Q: What does RPBE on rescaled PBEsol geometries give for an isolated [110] nanowire with a diameter of 0.99 nm, made of nickel (Ni) (Fm-3m) (18-atom repeat unit) (remark: not checked against measurements)?
A: The excess energy over the bulk crystal (0 K) is 0.541 eV/atom and the excess energy per nominal surface area (0 K) is 1.95 J/m².

Task: estimate the PBEsol on rescaled r2SCAN geometries result for a free-standing 0.43 nm thick (111) film of OsAl (Pm-3m) (5 atomic layers, both faces Al-terminated) (remark: not checked against measurements).
Answer: excess energy over the bulk crystal (0 K, surplus atoms referred to Al metal) 0.900 eV/atom and excess energy per nominal surface area (0 K, surplus atoms referred to Al metal) 2.32 J/m²

Q: What does r2SCAN on rescaled PBEsol geometries give for a free-standing (100) nanofilm (thickness 2.94 nm) of cobalt (Co) (Fm-3m) (17-layer slab) (remark: not checked against measurements)?
A: The excess energy over the bulk crystal (0 K) is 0.111 eV/atom and the excess energy per nominal surface area (0 K) is 2.45 J/m².

Q: What does r²SCAN give for a free-standing (110) nanofilm (thickness 1.46 nm) of osmium monosilicide (OsSi) (Pm-3m) (7-layer slab) (remark: not checked against measurements)?
A: The excess energy over the bulk crystal (0 K) is 0.204 eV/atom and the excess energy per nominal surface area (0 K) is 1.87 J/m².

Q: What does r²SCAN give for an isolated [110] nanowire with a diameter of 1.67 nm, made of rhodium (Rh) (Fm-3m) (43-atom repeat unit) (remark: not checked against measurements; magnetic here, unlike the bulk, perhaps spuriously)?
A: The excess energy over the bulk crystal (0 K) is 0.515 eV/atom and the excess energy per nominal surface area (0 K) is 2.51 J/m².

Q: What does r²SCAN give for a free-standing 0.78 nm diameter [110] nanowire of ScAl (Pm-3m) (12 atoms per repeat, as Al6Sc6) (remark: not checked against measurements; magnetic here, unlike the bulk, perhaps spuriously)?
A: The excess energy over the bulk crystal (0 K) is 0.981 eV/atom and the excess energy per nominal surface area (0 K) is 1.61 J/m².

Q: What does PBEsol on rescaled r2SCAN geometries give for a free-standing (111) nanofilm (thickness 1.85 nm) of titanium aluminide (TiAl) (P4/mmm) (8 atomic layers thick, indices refer to the four-atom unit cell) (remark: not checked against measurements)?
A: The excess energy over the bulk crystal (0 K) is 0.203 eV/atom and the excess energy per nominal surface area (0 K) is 1.89 J/m².

Task: estimate the PBEsol on rescaled r2SCAN geometries result for an isolated [0001] nanowire with a diameter of 1.02 nm, made of ditantalum nitride (Ta2N) (P-3m1) (Ta20N10 per period, 30 atoms in total) (remark: not checked against measurements).
Answer: excess energy over the bulk crystal (0 K) 1.045 eV/atom and excess energy per nominal surface area (0 K) 3.22 J/m²

Q: What does r²SCAN give for a free-standing 1.75 nm thick (110) film of HfN (Fm-3m) (11 atomic layers) (remark: not checked against measurements; magnetic here, unlike the bulk, perhaps spuriously)?
A: The excess energy over the bulk crystal (0 K) is 0.225 eV/atom and the excess energy per nominal surface area (0 K) is 2.77 J/m².

Q: What does RPBE on rescaled r2SCAN geometries give for an isolated [10-10] nanowire with a diameter of 0.58 nm, made of tantalum disilicide (TaSi2) (P6_222) (Ta5Si10 per period, 15 atoms in total) (remark: not checked against measurements; partly reconstructed from the ideal cut)?
A: The excess energy over the bulk crystal (0 K) is 1.155 eV/atom and the excess energy per nominal surface area (0 K) is 1.81 J/m².

Task: estimate the r²SCAN result for an isolated [110] nanowire with a diameter of 0.99 nm, made of Os2Al3 intermetallic (I4/mmm) (Al15Os10 per period, 25 atoms in total) (remark: not checked against measurements; partly reconstructed from the ideal cut; magnetic here, unlike the bulk, perhaps spuriously).
Answer: excess energy over the bulk crystal (0 K) 0.918 eV/atom and excess energy per nominal surface area (0 K) 2.68 J/m²

Task: estimate the RPBE on rescaled r2SCAN geometries result for a free-standing 0.79 nm thick (100) film of PtAl2 (Fm-3m) (5 atomic layers, both faces Al-terminated) (remark: not checked against measurements).
Answer: excess energy over the bulk crystal (0 K, surplus atoms referred to Al metal) 0.338 eV/atom and excess energy per nominal surface area (0 K, surplus atoms referred to Al metal) 1.21 J/m²

Q: What does PBEsol on rescaled r2SCAN geometries give for an isolated [2-1-10] nanowire with a diameter of 1.15 nm, made of Ni2Al3 intermetallic (P-3m1) (Al19Ni12 per period, 31 atoms in total) (remark: not checked against measurements)?
A: The excess energy over the bulk crystal (0 K, surplus atoms referred to Al metal) is 0.634 eV/atom and the excess energy per nominal surface area (0 K, surplus atoms referred to Al metal) is 2.17 J/m².

Q: What does PBEsol on rescaled r2SCAN geometries give for a free-standing (10-10) nanofilm (thickness 1.13 nm) of vanadium disilicide (VSi2) (P6_222) (17-atomic-layer slab with two Si-terminated surfaces, each cleaved 0.64 Å above the underlying Si layer) (remark: not checked against measurements)?
A: The excess energy over the bulk crystal (0 K, surplus atoms referred to diamond Si) is 0.292 eV/atom and the excess energy per nominal surface area (0 K, surplus atoms referred to diamond Si) is 2.13 J/m².

Q: What does RPBE on rescaled r2SCAN geometries give for a free-standing 2.04 nm diameter [010] nanowire of NiSi (Pnma) (92 atoms per repeat, as Ni46Si46) (remark: not checked against measurements)?
A: The excess energy over the bulk crystal (0 K) is 0.270 eV/atom and the excess energy per nominal surface area (0 K) is 1.80 J/m².

Q: What does r²SCAN give for an isolated [100] nanowire with a diameter of 0.59 nm, made of purple plague (AuAl2) (Fm-3m) (Al6Au3 per period, 9 atoms in total) (remark: not checked against measurements; partly reconstructed from the ideal cut; magnetic here, unlike the bulk, perhaps spuriously)?
A: The excess energy over the bulk crystal (0 K) is 1.088 eV/atom and the excess energy per nominal surface area (0 K) is 1.42 J/m².

Task: estimate the RPBE on rescaled r2SCAN geometries result for an isolated [110] nanowire with a diameter of 0.42 nm, made of molybdenum (Mo) (Im-3m) (4-atom repeat unit) (remark: not checked against measurements).
Answer: excess energy over the bulk crystal (0 K) 2.470 eV/atom and excess energy per nominal surface area (0 K) 2.64 J/m²

Q: What does PBEsol on rescaled r2SCAN geometries give for an isolated [110] nanowire with a diameter of 0.79 nm, made of tantalum carbide (TaC) (Fm-3m) (Ta7C7 per period, 14 atoms in total) (remark: not checked against measurements)?
A: The excess energy over the bulk crystal (0 K) is 1.256 eV/atom and the excess energy per nominal surface area (0 K) is 3.62 J/m².

Task: estimate the r²SCAN result for a free-standing (001) nanofilm (thickness 0.73 nm) of zirconium disilicide (ZrSi2) (Cmcm) (4-layer slab) (remark: not checked against measurements).
Answer: excess energy over the bulk crystal (0 K) 0.448 eV/atom and excess energy per nominal surface area (0 K) 1.57 J/m²

Q: What does PBEsol on rescaled r2SCAN geometries give for a free-standing 0.74 nm diameter [0001] nanowire of Re (P63/mmc) (13 atoms per repeat) (remark: not checked against measurements)?
A: The excess energy over the bulk crystal (0 K) is 1.813 eV/atom and the excess energy per nominal surface area (0 K) is 3.67 J/m².

Q: What does RPBE on rescaled r2SCAN geometries give for a free-standing (010) nanofilm (thickness 0.37 nm) of dinickel silicide (Ni2Si) (Pnma) (2-layer slab) (remark: not checked against measurements)?
A: The excess energy over the bulk crystal (0 K) is 0.636 eV/atom and the excess energy per nominal surface area (0 K) is 1.70 J/m².